RPBE gives 5-atom Ni cluster on the Ta(110) surface (no reaction with the surface) (remark: the same calculation in r2SCAN+rVV10 missed its lab check) an energy of the heaped or upright form less the flat-lying form of 1.67 eV.
optB88-vdW//rev-vdW-DF2 gives BH2N(CH3)2 adsorbed on Mo(111) (remark: the same calculation in rev-vdW-DF2 missed its lab check on binding energies) a ΔG_ads (harmonic approximation, 200 °C, 10 Pa) of -0.51 eV, a ΔG_ads (harmonic approximation, 300 °C, 10 Pa) of -0.24 eV and a ΔG_ads (harmonic approximation, 400 °C, 10 Pa) of 0.03 eV.
r2SCAN-D4/SMD//B3LYP-D4 with 12 explicit outer waters gives the conversion of [Cu(H2O)6]²⁺ to [Cu(C2H3N)(H2O)4]²⁺ in water with uptake of one C2H3N and loss of 2 H2O (ligand, in any protonation state: acetonitrile) (remark: the same calculation in ωB97M-V/SMD missed its lab check; the method's mean absolute error on like measurements is 1.9 log units) a log10 K_assoc at T = 25 °C of 3.0.
optB88-vdW//r2SCAN+rVV10 gives MoCl5 adsorbed on a full inhibitor layer of acetylacetone (enol) (bound by Hacac + OH* → C5H7O2* + H2O; 2.8 per nm²), less one molecule per cell, on Cu2O(100) with 5.6 bridging OH per nm² (a model of copper's native oxide) (1.43 nm² cell) (remark: not checked against measurements) an adsorption energy of the intact molecule, negative when bound of -2.17 eV.
ωB97M-V//ωB97X-D3(BJ) gives the gas-phase oxidative addition of H2O to RhCl(PF3) to form RhH(OH)Cl(PF3) (remark: this method missed its lab check on activation energies) an activation enthalpy at 298 K relative to the separated reactants on the triplet surface of 142.6 kJ mol⁻¹.
HISS + transition-state theory with a kT/h prefactor gives an O vacancy in the near-interface region of amorphous Al2O3 on (001)-oriented bixbyite In2O3 (0.0 Å into the amorphous Al2O3 from interface 2, total charge +1, reaction: H in the O vacancy → the vacancy + H on a nearby anion) (remark: one path at one site in one model; not checked against measurements) a log10 of the ZPE-corrected forward rate constant in s⁻¹ at 125 °C of -13.8 and a log10 of the ZPE-corrected forward rate constant in s⁻¹ at 400 °C of -2.7.
DD-r2SCAN gives a H–vacancy defect pair (H_i–Va_As) in CuAu-I ordered In0.5Ga0.5As (ordered alloy, ground-state structure in each charge state) (remark: not checked against measurements) a relaxation volume of the defect with charge 0 of -9.8 Å³, a formation energy sensitivity to equibiaxial tensile strain in the (001) plane for the defect with charge 0, ∂E_form/∂ε of 104 meV/%, a min. dE_f/dε over orientations (uniaxial stress ∥ [100], tetragonal cell, tensile ε > 0, q = 0) of -30 meV/% and a max ∂E_form/∂ε for uniaxial stress along tetragonal [100], tension positive, maximum taken over orientations, charge state q = 0 of 133 meV/%.
r2SCAN+rVV10 gives tetragonal (P42/nmc) HfO2 with Al on 6.25% of the cation sites and compensating vacancies on 1.56% of the O sites (clamped to the polar phase's (001) plane at -1% biaxial strain, in its own lowest orientation, one quasi-random Hf30Al2O63 cell) (remark: the tetragonal cell is distorted, and is tetragonal only on average) an effective number of nearest neighbors of Al of 4.0, an average bond length of Al of 1.788 Å, an effective number of nearest neighbors of Hf of 6.6, an average bond length of Hf of 2.120 Å, an effective number of nearest neighbors of O of 3.2 and an average bond length of O of 2.093 Å.